crystal & space group & system & theory & remark & result & experimental value \\
\hline
orthorhombic C₄H₆O₂ & Fdd2 & - & HSE06+BSE & - & binding energy E_bind of the lowest momentum-direct exciton 2.468 eV; real part of the complex refractive index at 589 nm with excitonic effects 1.618 & - \\
N & P42/mnm & - & G0W0+BSE & - & binding energy E_bind of the lowest momentum-direct exciton 6.075 eV; lowest optically allowed excitonic transition energy 12.20 eV; real part of the complex refractive index at 589 nm with excitonic effects 1.302 & N2 (solid): refractive index 1.22 (at 488 nm, 60 K) \\
orthorhombic LuOBr (lutetium oxide bromide) & Pmmn & - & HSE06+BSE & doubtful & binding energy E_bind of the lowest momentum-direct exciton 0.907 eV; lowest optically allowed excitonic transition energy 4.933 eV; real part of the complex refractive index at 589 nm with excitonic effects 2.020 & - \\
Y2O2Te & I4/mmm & +2% biaxial strain in the (110) plane & HSE06+BSE & - & binding energy E_bind of the lowest momentum-direct exciton 0.316 eV; lowest optically allowed excitonic transition energy 2.530 eV & - \\
hexagonal KLuO₂ & P6₃/mmc & at p = 20 GPa & HSE06+BSE & doubtful & binding energy E_bind of the lowest momentum-direct exciton 0.897 eV; lowest optically allowed excitonic transition energy 5.093 eV; real part of the complex refractive index at 589 nm with excitonic effects 1.956 & - \\
trigonal Al₆SSe₅ & P3m1 & - & HSE06+BSE & - & binding energy E_bind of the lowest momentum-direct exciton 0.394 eV; lowest optically allowed excitonic transition energy 2.767 eV; real part of the complex refractive index at 589 nm with excitonic effects 2.834 & - \\
beta-trilithium tantalate & - & uniaxially strained by +2% along [001] & HSE06+BSE & - & binding energy E_bind of the lowest momentum-direct exciton 1.256 eV; lowest optically allowed excitonic transition energy 5.025 eV; real part of the complex refractive index at 589 nm with excitonic effects 2.013 & - \\
monoclinic C₈H₄P₂ & P2₁/c & - & HSE06+BSE & - & binding energy E_bind of the lowest momentum-direct exciton 0.807 eV; lowest optically allowed excitonic transition energy 2.130 eV & - \\
trigonal Ca₃Ga₃O₁₄SbSi₂ & P321 & - & HSE06+BSE & - & binding energy E_bind of the lowest momentum-direct exciton 0.756 eV; lowest optically allowed excitonic transition energy 4.835 eV; real part of the complex refractive index at 589 nm with excitonic effects 1.848 & - \\
double perovskite La₂NaO₆Ta & - & under biaxial strain of -1.5% in the (001) plane & HSE06+BSE & doubtful & binding energy E_bind of the lowest momentum-direct exciton 0.974 eV; lowest optically allowed excitonic transition energy 5.047 eV; real part of the complex refractive index at 589 nm with excitonic effects 2.130 & - \\
tetragonal MoO₆Sc₂ & I-42m & - & HSE06+BSE & - & binding energy E_bind of the lowest momentum-direct exciton 1.259 eV; lowest optically allowed excitonic transition energy 4.155 eV; real part of the complex refractive index at 589 nm with excitonic effects 2.193 & - \\
C2H6N10S2 & P-1 & +1% biaxial strain in the (001) plane & HSE06+BSE & - & binding energy E_bind of the lowest momentum-direct exciton 1.355 eV; lowest optically allowed excitonic transition energy 2.143 eV & - \\
trigonal AgLaO₈SSe & P3m1 & - & G0W0+BSE & doubtful & binding energy E_bind of the lowest momentum-direct exciton 1.268 eV; lowest optically allowed excitonic transition energy 4.699 eV; real part of the complex refractive index at 589 nm with excitonic effects 1.687 & - \\
LiLa2O3H & Immm & - & HSE06+BSE & doubtful & binding energy E_bind of the lowest momentum-direct exciton 0.410 eV; real part of the complex refractive index at 589 nm with excitonic effects 2.255 & - \\
KAgC2N2 & R-3m & - & HSE06+BSE & - & binding energy E_bind of the lowest momentum-direct exciton 1.665 eV; lowest optically allowed excitonic transition energy 3.111 eV; real part of the complex refractive index at 589 nm with excitonic effects 1.809 & KAgC2N2 (trigonal (F5_10), P-31c): refractive index 1.6035 (at 589 nm, along c) \\
triclinic C₁₀H₁₆N₂O₂ & P-1 & at p = 1 GPa & HSE06+BSE & - & binding energy E_bind of the lowest momentum-direct exciton 1.446 eV; lowest optically allowed excitonic transition energy 2.759 eV; real part of the complex refractive index at 589 nm with excitonic effects 1.833 & - \\
cubic Cs₃AsS₄ (cesium tetrathioarsenate) & I-43m & - & HSE06+BSE & - & binding energy E_bind of the lowest momentum-direct exciton 1.557 eV; lowest optically allowed excitonic transition energy 2.619 eV & - \\
orthorhombic SrO₂ (strontium dioxide) & Pnma & (001) plane strained biaxially by +1.6%, remaining dimensions unchanged & HSE06+BSE & - & binding energy E_bind of the lowest momentum-direct exciton 2.582 eV & - \\
YGaH6 & Fm-3m & - & HSE06+BSE & - & binding energy E_bind of the lowest momentum-direct exciton 0.836 eV; lowest optically allowed excitonic transition energy 3.203 eV; real part of the complex refractive index at 589 nm with excitonic effects 2.389 & - \\
monoclinic C₆H₂I₄ & P2₁/c & - & HSE06+BSE & - & binding energy E_bind of the lowest momentum-direct exciton 0.870 eV; real part of the complex refractive index at 589 nm with excitonic effects 2.424 & - \\
C14H24Ge2 & C2/m & - & HSE06+BSE & - & binding energy E_bind of the lowest momentum-direct exciton 2.447 eV; real part of the complex refractive index at 589 nm with excitonic effects 1.745 & - \\
hexagonal Al₂BaO₇Sc₂ & P6₃/m & at p = 4.5 GPa & HSE06+BSE & - & binding energy E_bind of the lowest momentum-direct exciton 1.382 eV; lowest optically allowed excitonic transition energy 5.530 eV; real part of the complex refractive index at 589 nm with excitonic effects 1.854 & - \\
ramsdellite titanium(IV) oxide & Pnma & (100) plane strained biaxially by +2%, remaining dimensions unchanged & G0W0+BSE & - & binding energy E_bind of the lowest momentum-direct exciton 0.565 eV; lowest optically allowed excitonic transition energy 3.554 eV; real part of the complex refractive index at 589 nm with excitonic effects 2.493 & unstrained TiO2 (anatase, I41/amd): refractive index 2.6 (at 589 nm, single listed index); unstrained TiO2 (rutile, P42/mnm): exciton binding energy 4 meV \\
monoclinic Cl₂OSe & P2₁/m & - & HSE06+BSE & - & binding energy E_bind of the lowest momentum-direct exciton 2.177 eV; lowest optically allowed excitonic transition energy 2.564 eV & - \\
monoclinic AsBaHfO₈P & Cm & - & HSE06+BSE & - & binding energy E_bind of the lowest momentum-direct exciton 1.602 eV; lowest optically allowed excitonic transition energy 4.925 eV; real part of the complex refractive index at 589 nm with excitonic effects 1.807 & - \\
monoclinic C₇H₅F₂NO & P2₁ & - & HSE06+BSE & - & binding energy E_bind of the lowest momentum-direct exciton 2.491 eV; lowest optically allowed excitonic transition energy 3.799 eV & - \\
Na3TaF8 & C2/c & at 8 GPa & evGW0+BSE & - & binding energy E_bind of the lowest momentum-direct exciton 3.254 eV; lowest optically allowed excitonic transition energy 8.206 eV; real part of the complex refractive index at 589 nm with excitonic effects 1.474 & - \\
rhombohedral AlO₆Sc₃ & R3 & - & G0W0+BSE & - & binding energy E_bind of the lowest momentum-direct exciton 0.905 eV; lowest optically allowed excitonic transition energy 6.059 eV; E_onset (α = 10 μm⁻¹) 5.997 eV; reflectance at 589 nm 11.88 %; RI at 589 nm 2.052 & - \\
triclinic C₂H₅SbO₂ & P1 & at p = 4 GPa & HSE06+BSE & - & binding energy E_bind of the lowest momentum-direct exciton 1.495 eV; lowest optically allowed excitonic transition energy 3.731 eV; real part of the complex refractive index at 589 nm with excitonic effects 2.117 & - \\
orthorhombic KCO₂H & Cmcm & - & HSE06+BSE & - & binding energy E_bind of the lowest momentum-direct exciton 3.718 eV; lowest optically allowed excitonic transition energy 5.241 eV & - \\
tetragonal F₆K₂LaNa & P4/mbm & - & HSE06+BSE & doubtful & binding energy E_bind of the lowest momentum-direct exciton 2.309 eV; real part of the complex refractive index at 589 nm with excitonic effects 1.463 & - \\
triclinic C₂H₇N₃O₂ & P-1 & at p = 4 GPa & HSE06+BSE & - & binding energy E_bind of the lowest momentum-direct exciton 2.772 eV & - \\